Computed values

[PW91] Hf3 O8 Zr1 [Pmmm, no. 47], neutral oxygen monovacancy (V_O) (site 1 of 4), supercell size: 24 atoms, reference: pure elements (remark: doubtful: it includes the strain energy of another functional's geometry): E_f = 6.8 eV
[PBE+D3(BJ)] hexagonal gallium(II) sulfide, neutral gallium monovacancy (V_Ga), Ga-rich case, periodic cell with 32 atoms (remark: doubtful): E_f = 3.5 eV
[PBEsol] As2 Bi1 Hf3 Ru3 [P3, no. 143], neutral arsenic monovacancy (V_As) (next to 6 Hf and 3 Ru), supercell size: 27 atoms, reference: pure elements: E_f = 3.0 eV
[rSCAN] C15 CaAl2 [Fd-3m], neutral C interstitial, 24-atom cell, Al-rich (remark: doubtful: it includes the strain energy of another functional's geometry): E_f = 1.4 eV
[PBEsol] C4 Si1 Ta3 [P-43m, no. 215], neutral tantalum monovacancy (V_Ta), supercell size: 32 atoms, reference: pure elements: E_f = 3.9 eV
[PET-MAD-S 1.6 (machine-learned potential)] Cd1 Mg1 S1 Se1 [P3m1, no. 156], neutral selenium antisite on the sulfur site (Se_S), supercell size: 36 atoms, reference: pure elements: E_f = 0.3 eV
[MACE-MPA-0+D3(BJ) (machine-learned potential)] MoWSe4 [P-3m1], neutral Se-on-Mo antisite, 36-atom cell, from the pure elements: E_f = 4.1 eV
[MACE-MPA-0 (machine-learned potential)] Bi4 La1 Li6 Y1 [P2/m, no. 10], neutral yttrium antisite on the lithium site (Y_Li) (site 3 of 4), supercell size: 24 atoms, reference: pure elements: E_f = 0.2 eV